We ran r²SCAN+rVV10 on one H2 molecule in amorphous SiOₓ with x = 1.5 (modelled as Si44O66) (at one cell's bottleneck, in a ring of 6 Si and 6 O atoms, centred 2.23 Å from the nearest atom of the undisturbed glass, closest contact H to O 2.46 Å, at the transition state) (remark: the glass is a bond-switching model) and found that its net charge of the molecule from Bader analysis is 0.01 e, its molecular bond length is 0.738 Å, its maximum atomic displacement of the glass is 0.25 Å and its glass deformation energy E_def is 0.07 eV.
We ran r²SCAN+rVV10 on one H2 molecule in amorphous SiBCN with 8 at.% H (Si₂₈B₂₄N₅₄C₈H₁₀ model) (at one cell's lowest site, centred 2.53 Å from the nearest atom of the undisturbed glass, closest contact H to H 2.51 Å, at rest) (remark: the glass is a bond-switching model; for the intact gas, which may also react with the glass) and found that its net charge of the molecule from Bader analysis is 0.00 e, its molecular bond length is 0.748 Å, its maximum atomic displacement of the glass is 0.02 Å and its glass deformation energy E_def is 0.00 eV.
We ran r²SCAN+rVV10 on one CO2 molecule in organosilicate glass (SiCOH) with 25% of the bridging O atoms replaced by CH₂ (Si₃₂C₁₆O₄₈H₃₂ supercell) (at one cell's bottleneck, in a ring of 8 Si, 2 C and 6 O atoms, centred 2.06 Å from the nearest atom of the undisturbed glass, closest contact C to H 2.25 Å, at the transition state) (remark: the glass is a bond-switching model) and found that its net charge of the molecule from Bader analysis is -0.04 e, its maximum intramolecular bond distance is 1.172 Å, its maximum atomic displacement of the glass is 0.49 Å and its glass deformation energy E_def is 0.30 eV.
We ran r²SCAN+rVV10 on one H2O molecule in Y₂O₃ (amorphous) (at one cell's lowest site, centred 2.21 Å from the nearest atom of the undisturbed glass, closest contact H to O 1.43 Å, at rest) (remark: a learned potential made the glass; for the intact gas, which may also react with the glass) and found that its net charge of the molecule from Bader analysis is -0.11 e, its maximum intramolecular bond distance is 1.065 Å, its maximum atomic displacement of the glass is 0.34 Å and its glass deformation energy E_def is 0.65 eV.
When one HF molecule in amorphous hydrogenated silicon carbonitride (a-SiCN:H) containing 39 at.% hydrogen (Si₃₆N₂₂C₂₈H₅₄ model) (at one cell's lowest site, centred 1.89 Å from the nearest atom of the undisturbed glass, closest contact H to N 1.34 Å, at rest) is calculated with r²SCAN+rVV10 (remark: the glass is a bond-switching model; for the intact gas, which may also react with the glass), the net charge of the molecule from Bader analysis is -0.17 e, the molecular bond length is 1.098 Å, the maximum atomic displacement of the glass is 0.32 Å and the glass deformation energy E_def is 0.19 eV.
When one H2O molecule in InGaZnO₄ (amorphous) (at one cell's lowest site, centred 2.05 Å from the nearest atom of the undisturbed glass, closest contact H to O 1.31 Å, at rest) is calculated with r²SCAN+rVV10 (remark: a learned potential made the glass; bonds of the glass change; for the intact gas, which may also react with the glass), the net charge of the molecule from Bader analysis is -0.06 e, the maximum intramolecular bond distance is 1.082 Å, the maximum atomic displacement of the glass is 0.58 Å and the glass deformation energy E_def is 0.79 eV.
We ran r²SCAN+rVV10 on one H2O molecule in Al₃O₃N (amorphous) (at one cell's lowest site, centred 2 Å from the nearest atom of the undisturbed glass, closest contact H to O 1.42 Å, at rest) (remark: a learned potential made the glass; bonds of the glass change; for the intact gas, which may also react with the glass) and found that its net charge of the molecule from Bader analysis is -0.12 e, its maximum intramolecular bond distance is 1.029 Å, its maximum atomic displacement of the glass is 0.39 Å and its glass deformation energy E_def is 1.19 eV.
We ran r²SCAN+rVV10 on one H2O molecule in amorphous Si4O5N2 (at one cell's lowest site, centred 2.66 Å from the nearest atom of the undisturbed glass, closest contact H to O 2.11 Å, at rest) (remark: a learned potential made the glass; for the intact gas, which may also react with the glass) and found that its net charge of the molecule from Bader analysis is 0.02 e, its maximum intramolecular bond distance is 0.971 Å, its maximum atomic displacement of the glass is 0.10 Å and its glass deformation energy E_def is 0.16 eV.
When one HF molecule in amorphous SiO₂ (low density) (at one cell's bottleneck, in a ring of 11 Si and 11 O atoms, centred 2.77 Å from the nearest atom of the undisturbed glass, closest contact H to O 1.93 Å, at the transition state) is calculated with r²SCAN+rVV10 (remark: the glass is a bond-switching model; one of the path's saddles is unconfirmed, so the barrier may be too low; a lower path may be missing), the net charge of the molecule from Bader analysis is -0.02 e, the molecular bond length is 0.938 Å, the maximum atomic displacement of the glass is 0.04 Å and the glass deformation energy E_def is 0.02 eV.
We ran r²SCAN+rVV10 on one H2 molecule in amorphous SiO₂ (OH/Si = 1/6, modeled as Si₃₆O₇₅H₆) (at one cell's lowest site, centred 2.91 Å from the nearest atom of the undisturbed glass, closest contact H to H 2.71 Å, at rest) (remark: the glass is a bond-switching model) and found that its net charge of the molecule from Bader analysis is 0.00 e, its molecular bond length is 0.746 Å, its maximum atomic displacement of the glass is 0.02 Å and its glass deformation energy E_def is 0.00 eV.
We ran r²SCAN+rVV10 on one H2 molecule in carbon-doped oxide (SiCOH) with one CH3 per Si (amorphous Si₂₂C₂₂O₃₃H₆₆ model) (at one cell's bottleneck, centred 2.13 Å from the nearest atom of the undisturbed glass, closest contact H to H 2.26 Å, at the transition state) (remark: the glass is a bond-switching model) and found that its net charge of the molecule from Bader analysis is 0.00 e, its molecular bond length is 0.744 Å, its maximum atomic displacement of the glass is 1.92 Å and its glass deformation energy E_def is 0.16 eV.
We ran r²SCAN+rVV10 on one N2 molecule in amorphous HfO2 (at one cell's bottleneck, in a ring of 4 Hf and 4 O atoms, centred 1.88 Å from the nearest atom of the undisturbed glass, closest contact N to O 2.24 Å, at the transition state) (remark: a learned potential made the glass; bonds of the glass change; for the intact gas, which may also react with the glass; a lower path may be missing) and found that its net charge of the molecule from Bader analysis is -0.19 e, its molecular bond length is 1.125 Å, its maximum atomic displacement of the glass is 1.54 Å, its glass deformation energy E_def is 2.07 eV and its residual deformation energy of the host after guest removal is 0.76 eV.
We ran r²SCAN+rVV10 on one N2 molecule in OSG network (SiCOH) of composition Si₃₀C₁₀O₅₅H₃₀ with a third as many CH3 groups as silicon atoms (at one cell's bottleneck, centred 1.83 Å from the nearest atom of the undisturbed glass, closest contact N to H 2.46 Å, at the transition state) (remark: the glass is a bond-switching model) and found that its net charge of the molecule from Bader analysis is -0.02 e, its molecular bond length is 1.111 Å, its maximum atomic displacement of the glass is 1.18 Å and its glass deformation energy E_def is 0.28 eV.
When one Cl2 molecule in amorphous Si₄₂C₁₀O₆₄ cell representing H-free SiOC with 9 at.% C (at one cell's bottleneck, in a ring of 9 Si and 9 O atoms, centred 2.43 Å from the nearest atom of the undisturbed glass, closest contact Cl to O 2.63 Å, at the transition state) is calculated with r²SCAN+rVV10 (remark: the glass is a bond-switching model; for the intact gas, which may also react with the glass), the net charge of the molecule from Bader analysis is 0.03 e, the molecular bond length is 1.971 Å, the maximum atomic displacement of the glass is 0.31 Å and the glass deformation energy E_def is 0.33 eV.
When one H2O molecule in amorphous hydrogenated silicon nitride (SiN:H) with 20 atomic percent hydrogen (simulation cell Si₄₄N₆₂H₂₆) (at one cell's bottleneck, centred 0.76 Å from the nearest atom of the undisturbed glass, closest contact H to H 1.76 Å, at the transition state) is calculated with r²SCAN+rVV10 (remark: the glass is a bond-switching model; for the intact gas, which may also react with the glass; the gas reacts beyond the saddle), the net charge of the molecule from Bader analysis is -0.03 e, the maximum intramolecular bond distance is 0.979 Å, the maximum atomic displacement of the glass is 1.56 Å and the glass deformation energy E_def is 2.11 eV.
We ran r²SCAN+rVV10 on one CO molecule in a-C:H network whose H atomic fraction is 36% (represented by C₉₆H₅₄) (at one cell's lowest site, centred 2.08 Å from the nearest atom of the undisturbed glass, closest contact C to H 2.25 Å, at rest) (remark: the glass is a bond-switching model; for the intact gas, which may also react with the glass) and found that its net charge of the molecule from Bader analysis is -0.11 e, its molecular bond length is 1.146 Å, its maximum atomic displacement of the glass is 0.27 Å and its glass deformation energy E_def is 0.08 eV.